First-principles data

1. HgPb3Te4 [No. 166]: GFN1-xTB (tight binding) (remark: without LO-TO splitting) maximum zone-center phonon frequency (no LO-TO splitting) 174 cm^-1
2. Hf2LaKO6 [No. 225]: DFT (PBEsol) calculated bandgap energy 2.81 eV
3. YbLaH2O4 [No. 6], -2.4% isotropic strain within the (100) plane: PET-OMat-S (machine-learned potential) cell volume per atom 11.7 Å³ per atom
4. LuBiAl2O6 [P4/mmm]: hybrid DFT (HSE06) ΔHf -2.61 eV per atom
5. PdMoSe4 [No. 14]: mBEEF cell volume per atom 19.3 Å³ per atom
6. In4Te2SeS [R3m]: HSE06+D3(BJ) ΔHf -0.48 eV per atom
7. HgNa2GeS4 [No. 121]: PET-OMAD-S+D3(BJ) (machine-learned potential) C11 46.85 GPa, C12 42.67 GPa, C13 35.33 GPa, C33 69.21 GPa, C44 -37.50 GPa
8. PbWS2Se2 [No. 156], constrained to the WSnS2Se2 lattice: rev-vdW-DF2 D(E) averaged from about 0.2 eV below to about 0.2 eV above EF 0.351 states/eV per atom
9. InCo7 [No. 225]: MN15-L D(E) averaged from about 0.2 eV below to about 0.2 eV above EF 1.276 states/eV per atom, spin polarization near the Fermi level -79.10 %, largest single-site spin moment (m_max) 2.022 μ_B
10. In2B4PSb5 [No. 156], -0.75% isotropic strain within the (0001) plane: r²SCAN+rVV10 length of lattice vector a 3.457 angstrom, length of lattice vector c 25.11 angstrom, ρ_calc 5.833 g/cm^3, mean nearest-neighbor separation 2.301 angstrom, minimum distance from B to its nearest neighbors 2.076 angstrom, longest B bond length in the first coordination shell 2.330 angstrom
11. CH3N3O2S [No. 2], ε = +3% along [001], all other strain components zero: HSE06+BSE electron–hole binding energy of the lowest direct excitonic state 4.054 eV, lowest bright exciton energy 4.295 eV
12. C3H3BrN2O3 [No. 11], +1% isotropic strain within the (001) plane: HISS calculated direct band gap 4.724 eV